PBEsol run on Mo (molybdenum) in Im3̄m, cubic, step edge parallel to [001] between (110) terraces, unreconstructed, monatomic step, from vicinal (320), terrace width 11.1 Å (remark: such dipoles came out smaller than the few measured ones) finished: step dipole moment per period (positive if it lowers the work function) = 0.252 D